First-principles data

Calculations on a vanadium dopant on an Al site in rhombohedral LAO [R-3c] (lowest-energy structure taken separately for each charge) with DD-r2SCAN (remark: rough, as the host's stress is far from linear; not checked against measurements) yield a pressure derivative of the (+2/+1) level position above the valence-band maximum of 7 meV/GPa and a rate of change with pressure of EC − ET for the (+2/+1) level of -16 meV/GPa.

Calculations on CF4 adsorbed on amorphous HfO2 with 6.7 F per nm² (coverage 0.84 per nm², intact) with RPBE-D3//r2SCAN+rVV10 (remark: not checked against measurements; one small patch, and a learned potential made the glass; the surface is metastable, as it has a lower form) yield an adsorption energy, negative when adsorption is favourable of -0.19 eV.

Calculations on interstitial H in a-InGaZnO4 at a reduced density of 4.75 g/cm³ (168-atom cell, configuration 7) with HSE06 (relaxed in HSE06) (remark: a learned potential made the glass; the activation energy is too high, to judge by measurements) yield an Em (long-range, from the deepest site), q = +1 of 1.39 eV.

With harmonic transition-state theory on optB88-vdW//rev-vdW-DF2, we obtain for the decomposition of surface-bound HCOOH to surface-bound CHOH and O on Ir(111) with 2.9 coadsorbed PF3 per nm² (cell cross-section 1.03 nm^2) (remark: the same calculation in rev-vdW-DF2 missed its lab check on clean surfaces' barriers; any barrier to entering the layer is left out) a log10 of the reactive sticking probability at 300 °C, assuming no blocking by the layer of -6.5.

With ωB97X-D3(BJ), we obtain for the gas-phase abstraction Ru(C2H5)Cp(CO)2 + O → Ru(C2H4)Cp(CO)2 + OH a length of the reacting C–H bond in the first reactant of 1.10 Å, a Mayer's bond order for the reacting carbon-hydrogen bond in the first-listed reactant of 0.97, a q_Hirshfeld(Ru) in the first reactant of 0.33 e and a Hirshfeld (stockholder) charge on the carbon atom at the site of reaction in the first reactant of -0.14 e.

Calculations on an In atom (bonded to 6 O; 3.43 Å from the defect) at interstitial H (charge +1; as a hydroxyl; nearest metals Zn at 2.5 Å, In at 2.6 Å, In at 2.6 Å, In at 2.7 Å and In at 3.1 Å) in indium zinc oxide (amorphous, 1 In per 1 Zn) with HSE06 on r2SCAN geometries (remark: such values missed their lab check, which had only other elements; a learned potential made the glass; includes a lasting rearrangement of the glass) yield a QCC C_Q for In-115 of 185 MHz.

Calculations on the reaction cyclo[CH(SiCl2)CHCHCHCH]* → (Cp)* + SiCl2* on Mo/Si-terminated tetragonal MoSi2(110) with harmonic transition-state theory on optB88-vdW//rev-vdW-DF2 (remark: the same calculation in rev-vdW-DF2 missed its lab check on barriers) yield a log10(k1/s⁻¹), forward step, T = 200 °C of 4.0, a log10(k1/s⁻¹), forward step, T = 300 °C of 5.9, a log10(k1/s⁻¹), forward step, T = 400 °C of 7.3 and a log10 of the site-normalized backward rate constant in s⁻¹ at unit coverages, 300 °C of 10.6.

With DD-PBE0 on HSE06 geometries, we obtain for a Hf dopant on an Y site complexed with a Hf dopant on an Y site (HfY–HfY) in cubic yttria (charge -1, spin 1/2, on the Y site with 6 O at a mean 2.28 Å and the Y site with 6 O at a mean 2.28 Å, about C1 symmetry, nucleus: Y with 6 O at 2.27 to 2.39 Å, with the most spin) (remark: hardly checked against measurements for such a metal; the orbital term is left out, and may be large; the isotropic part lacks core polarization) an isotropic HFCC of ⁸⁹Y of -36.5 MHz and an A_dip(⁸⁹Y) (A∥ = A_iso + 2A_dip) of -3.86 MHz.

Calculations on one HF molecule on free-standing monolayer 1H-MoS2 with a vacancy of one Mo and three of its S neighbours (cut from the upper face) (physisorption minimum, upper side of the sheet) with r2SCAN+rVV10 (remark: the defect has reconstructed, with an atom moved to another site; the molecule can also react with the sheet) yield a distance between the closest pair of molecule H and sheet Mo atoms of 3.20 Å, a molecular F-H bond length of 0.937 Å, a max. atomic displacement (sheet) of 0.02 Å and a total spin moment Ms of 0.00 μB.

With r2SCAN molecular dynamics, we obtain for one impact of a neutral 50 eV Ar atom on F-bearing amorphous SiO2, rearranged (30° off-normal incidence, trajectory 1.24 Å from O 2.6 Å beneath the top and 1.90 Å from Si 4.0 Å beneath the top, 0 K substrate, depths referenced to the uppermost host atom, positive downward, negative above it) (remark: the slab is thin for this impact; one trajectory, not a mean; a learned potential made the glass) a depth of the incident particle at 26.2 fs of 1.65 Å, a depth of the incident particle at 29.8 fs of 2.09 Å, a depth of the incident particle at 45 fs of 3.82 Å, a depth of the incident particle at 65.4 fs of 5.97 Å, a depth of the incident particle at 94.7 fs of 8.88 Å and a depth of the incident particle at 117.7 fs of 11.26 Å.

Calculations on a Bi-vacancy complex (VSi–BiSi) in c-silicon (charge -1, spin 1, about C3v symmetry, nucleus: Bi with 3 Si at 2.71 Å, part of the defect, 3.27 Å from the atom with the most spin) with DD-PBE0 on HSE06 geometries yield a Voronoi atomic spin population ρ of 0.017 electrons.

With r2SCAN ΔSCF on r2SCAN+rVV10 geometries, we obtain for a Zn atom (bonded to 3 Co of the surface) of the adsorbed product of the step ZnEt* → Zn* + Et* (earlier: ZnEt2 dissociates at its bond to Et) on bare (0001)-oriented cobalt surface (at a coverage of 1.19/nm²) (remark: its lab check passed, but had no case like this; its calibration, in a metal, may not carry over; the product may have lower forms) an EB(Zn 2p3/2) (EF = 0, calibrated to one experimental line) of 1021.30 eV.

With r2SCAN on r2SCAN+rVV10 geometries, we obtain for the reaction Si-CH3 + H2S → Si-SH + CH4 of one molecule with one Si-CH3 bond in methyl-terminated OSG (SiCOH) with Me/Si = 1.0 (Si22C22O33H66 cell) (at one 1.85 Å Si–C linkage selected for a low-energy final state, target Si bonded to 2 O and 2 C, leaving C to 3 H and 1 Si, with Si–C–X angles of 111°, 111° and 112°) (remark: the same calculation in r2SCAN+rVV10 missed its lab check on reaction energies; the glass is a bond-switching model) a reaction energy (relative to the gas-phase molecule and pristine glass, by-product in the gas phase, negative if exothermic) of -0.77 eV.

With transition-state theory with Eckart tunneling on PW6B95-D3(BJ)//ωB97X-D3(BJ), we obtain for the gas-phase oxidative addition Ru(acac)2(CO) + N2H4 → Ru(acac)2(NH2)2(CO) (acac: acetylacetonate) (remark: the same calculation in ωB97M-V missed its lab check on rates; spin-contaminated; may be far slower at low pressure; the pair may be trapped as a complex) a log₁₀ of the second-order rate constant (cm³ molecule⁻¹ s⁻¹) in the infinite-pressure limit at 100 °C of -31.0, a log₁₀ of the second-order rate constant (cm³ molecule⁻¹ s⁻¹) in the infinite-pressure limit at 200 °C of -27.5, a log₁₀ of the second-order rate constant (cm³ molecule⁻¹ s⁻¹) in the infinite-pressure limit at 300 °C of -25.1 and a log₁₀ of the second-order rate constant (cm³ molecule⁻¹ s⁻¹) in the infinite-pressure limit at 400 °C of -23.4.

With r2SCAN ΔSCF on r2SCAN+rVV10 geometries, we obtain for a surface Ni atom (bonded to 4 Si, and to C of the adsorbate; 0.2 Å above the adsorbate-free surface's top heavy atom) beside intact adsorbed Cr(CO)6 on bare (010) surface of NiSi (space group Pnma, b < a and b < c) (at a coverage of 0.89/nm²) (remark: its lab check passed, but had no case like this; the thin slab distorts; the surface is metastable, as it has a lower form; its calibration, in a metal, may not carry over; at best metastable, as a reacted form is lower) an EB(Ni 2p3/2) (EF = 0, calibrated to one experimental line) of 852.99 eV.

Calculations on the removal of one surface atom as Zr(g) on initially bare ZrN(100), after adsorbing 28.6 O per nm² (0.84 nm² cell) with r2SCAN+rVV10 (remark: not checked against measurements; a rebuilt layer, which a real surface needn't reach; an upper bound; its electronic state is in doubt; the slab may be too thin) yield a removal energy at the easiest site found, with any ligands taken from the surface of 15.00 eV.